| formula | functional | remark | result |
|---|---|---|---|
| rhombohedral MoS2(0001)/CaFe2O4-type SrIn2O4(100) stack | r2SCAN+rVV10 | - | ideal work of separation (W_sep) 0.58 J/m²; shortest film–substrate distance 2.67 Å; interfacial dipole shift -0.56 eV |
| hexagonal Ni3N(10-11)/cubic GeTe(110) stack | r2SCAN+rVV10 | this method failed a lab check: work of separation | ideal work of separation (W_sep) 2.67 J/m² |
| Ir(111) on V-ended V3Si(001) (A15 structure) | r2SCAN+rVV10 | this method failed its lab check | separation work 4.90 J/m²; W_adh (upper limit 2 × metal surface energy) 4.90 J/m²; angle of contact 47 degrees |
| hexagonal LiPd(10-11)/hexagonal ZnO(10-10) stack | r2SCAN+rVV10 | this method failed a lab check: work of separation | ideal work of separation (W_sep) 1.65 J/m² |
| pyrochlore Gd2Ti2O7(110)/cubic CdSe(110) stack | r2SCAN+rVV10 | - | ideal work of separation (W_sep) 0.60 J/m²; shortest film–substrate distance 2.27 Å; interfacial dipole shift -1.62 eV |
| C49 ZrSi2(010)/orthorhombic OsAs2(010) stack | r2SCAN+rVV10 | this method failed a lab check: work of separation | ideal work of separation (W_sep) 2.50 J/m² |
| orthorhombic Bi2S3(100)/tetragonal CdSnP2(110) stack | r2SCAN+rVV10 | - | ideal work of separation (W_sep) 0.60 J/m²; shortest film–substrate distance 2.13 Å; interfacial dipole shift -0.73 eV |
| Pm-3m ScAl3(100) on Pnma Mg2SiO4(101) | r2SCAN+rVV10 | this method failed a lab check: work of separation | ideal work of separation (W_sep) 1.40 J/m² |
| orthorhombic Sb2S3(100)/GaSe(0001) (P6_3/mmc) stack | r2SCAN+rVV10 | - | ideal work of separation (W_sep) 0.22 J/m²; shortest film–substrate distance 3.40 Å; interfacial dipole shift 0.03 eV |
| chalcopyrite ZnSnSb2(110)/c-BN(110) stack | r2SCAN+rVV10 | - | ideal work of separation (W_sep) 0.24 J/m²; shortest film–substrate distance 2.18 Å; interfacial dipole shift -0.52 eV |
| Pca21 PtGeSe(010) on P42/mnm GeO2(110) | r2SCAN+rVV10 | - | ideal work of separation (W_sep) 0.95 J/m²; shortest film–substrate distance 2.54 Å; interfacial dipole shift -1.10 eV |
| hexagonal LaCu2(0001)/rhombohedral Al2O3(0001) stack | r2SCAN+rVV10 | this method failed a lab check: work of separation | ideal work of separation (W_sep) 1.68 J/m² |
| fcc Co(100)/cubic ScS(100) stack | r2SCAN+rVV10 | - | ideal work of separation (W_sep) 1.95 J/m²; shortest film–substrate distance 2.21 Å; contact potential difference (CPD) 1.73 eV |
| Ru(0001) deposited on baddeleyite-structured ZrO2(111) | r2SCAN+rVV10 | this method failed a lab check: a work of adhesion's change between two substrates | separation work 1.50 J/m²; W_adh (upper limit 2 × metal surface energy) 1.50 J/m²; angle of contact 123 degrees |
| I-42d ZnGeAs2(100) on I-42d ZnGeP2(100), fit 3 | r2SCAN+rVV10 | - | ideal work of adhesion 2.21 J/m²; shortest cross-interface distance d_min 2.33 Å; potential step due to the interface dipole 0.01 eV |
| Pmmn Ag3Sn(001) on Cmcm ScGe2(001) | r2SCAN+rVV10 | - | ideal work of separation (W_sep) 1.62 J/m²; shortest film–substrate distance 2.62 Å; contact potential difference (CPD) 0.11 eV |
| TiO2(112) (I4_1/amd)/orthorhombic Bi2GeO5(100) stack | r2SCAN+rVV10 | - | ideal work of separation (W_sep) 1.30 J/m²; shortest film–substrate distance 2.08 Å; interfacial dipole shift 0.78 eV |
| Co(0001) deposited on Ti2N(110) | r2SCAN+rVV10 | this method failed its lab check | separation work 3.67 J/m²; W_adh (upper limit 2 × metal surface energy) 3.67 J/m²; angle of contact 64 degrees |
| Pnnm NiSb2(101) on C2 Ni5Ge3(100) | r2SCAN+rVV10 | - | ideal work of separation (W_sep) 2.29 J/m²; shortest film–substrate distance 2.42 Å; contact potential difference (CPD) -0.17 eV |
| monoclinic ZnWO4(110)/rhombohedral InBO3(10-14) stack | r2SCAN+rVV10 | - | ideal work of separation (W_sep) 1.45 J/m²; shortest film–substrate distance 2.07 Å; interfacial dipole shift 1.71 eV |
| AuI in bilayer form | r2SCAN+rVV10 | - | work of adhesion (Wad) 0.27 J/m²; interlayer shear force constant per unit area 14.5 GPa/nm; interlayer distance between facing atomic planes 2.769 Å |
| monoclinic Lu2SiO5(10-1)/cubic InAs(110) stack | r2SCAN+rVV10 | - | ideal work of separation (W_sep) 0.46 J/m²; shortest film–substrate distance 2.18 Å; interfacial dipole shift 0.42 eV |
| cubic Ca3SnO(110)/tetragonal InGaP2(100) [zincblende (110)] stack | r2SCAN+rVV10 | - | ideal work of separation (W_sep) 1.43 J/m²; shortest film–substrate distance 2.72 Å; interfacial dipole shift -2.76 eV |
| Pnma Sb2S3(100) on P42/mnm CoF2(100) | r2SCAN+rVV10 | - | ideal work of separation (W_sep) 0.36 J/m²; shortest film–substrate distance 2.41 Å; interfacial dipole shift -1.25 eV |